r²SCAN run on Si dangling bond (backed by three O) with B in place of the Si near the interface of SiO2 on Si(001) (model 2), 2.6 Å into the a-SiO₂ from interface 1 (remark: one site in one model; not checked against measurements) finished: passivation reaction energy (negative if exothermic) exchanging atoms with α-rhombohedral B and Si (Fermi level at mid-gap of Si) = -1.35 eV